DFT results

| Crystal | Case | Theory | NQCC of ¹¹⁵In [MHz] | ηQ | Atomic spin population (Voronoi partitioning) [electrons] | s-orbital spin population in the atom's PAW sphere [electrons] |
|---|---|---|---|---|---|---|
| cubic indium oxide | Tc at the In position, charge +2, spin 1, on the In site with 6 O at a mean 2.19 Å, about C2 symmetry, nucleus: In with 6 O at 2.10 to 2.32 Å, 3.87 Å from the atom with the most spin, mean of 2 alike | HSE06 | -172 | 0.68 | 0.001 | 0.001 |